At the AM05 level, Cu2IrHg in P4/mmm (remark: doubtful: it includes the strain energy of another functional's geometry) shows a ΔE_f of 0.2 eV atom⁻¹.

According to PET-OMat-S (machine-learned potential), HfNiSn in P6_3/mmc, no. 194 has a ΔE_f of -0.4 eV atom⁻¹.

According to HSE06 hybrid DFT, K2WO2F4 in C2/m, no. 12 has a ΔE_f of -2.6 eV atom⁻¹.

At the RPA@r²SCAN level, PdLiIn2 in Fm-3m shows a ΔE_f of -0.5 eV atom⁻¹.

According to DFT (PBEsol), AgCu2I4 in I-4, no. 82 has a ΔE_f of -0.3 eV atom⁻¹.

At the SCAN+rVV10 level, ordered Cd0.4Hg0.4Zn0.2Te in R3m, no. 160 (remark: doubtful: it includes the strain energy of another functional's geometry) shows a ΔE_f of -0.3 eV atom⁻¹.

At the r²SCAN+SOC level, MgLu2Ag in Fm-3m, no. 225 shows a ΔE_f of -0.1 eV atom⁻¹.

According to DFT-LDA, BiNbO4 in I4_1/amd, no. 141 (remark: doubtful: it includes the strain energy of another functional's geometry) has a ΔE_f of -2.3 eV atom⁻¹.

According to vdW-DF-cx, CdZnGeS4 in I-4, no. 82 has a ΔE_f of -0.7 eV atom⁻¹.

At the DFT (PBEsol) level, Ta2Nb2Pt in Cm, no. 8 shows a ΔE_f of -0.3 eV atom⁻¹.

According to PET-OMat-S (machine-learned potential), ordered Sc2Al0.5Ga0.5N in P-6m2, no. 187 has a ΔE_f of -1.2 eV atom⁻¹.

At the vdW-DF2 level, Cs3SO4F in P-43m, no. 215 shows a ΔE_f of -2.2 eV atom⁻¹.

According to MACE-MPA-0 (machine-learned potential), Ba3Lu2S6 in I4/mmm has a ΔE_f of -2.1 eV atom⁻¹.

According to DFT (PBEsol), Sc2Co2RuIr in C2/m has a ΔE_f of -0.5 eV atom⁻¹.

At the SCAN+rVV10 level, Lu3NbO7 in Cmcm, no. 63 (remark: doubtful: the cell isn't fully relaxed) shows a ΔE_f of -3.7 eV atom⁻¹.

At the PET-OMat-S (machine-learned potential) level, Mo2CuAl in P4/mmm, no. 123 shows a ΔE_f of 0.0 eV atom⁻¹.